DFT results

1. isolated slab with 8 metal-atom layers built from bulk non-polar Pbcn Hf0.5Zr0.5O2 in the (011) orientation, Miller indices referred to a 4.9 × 5.7 × 5.2 Å cell, alternating Hf and Zr planes, clean surface: r2SCAN+rVV10 (remark: the same calculation in HSE06 missed its lab check; the k-mesh can miss a band edge) ionisation potential from the bulk valence band maximum at the higher-vacuum-level face 8.00 eV, ionization energy (IE) from the bulk VBM to the lower of the two faces' vacuum levels 7.72 eV